Calculated properties

Within HISS+SOC, hexagonal tripotassium bismuthide(0001) (No. 194) (5.4 Å thick layer) is found to have an ionisation energy of 2.20 eV.
Al2SiTe(110) (No. 122) (14.7 Å thick layer) was studied in LDA, where its ionisation energy equals 5.09 eV.